First-principles data

Crystal & Symmetry & System & Functional & m$_{e}$* [m₀] \\
\hline
C3H3BrN2O3 & P21/m & -1% biaxial strain in the (001) plane & r2SCAN+rVV10 & 3.84 \\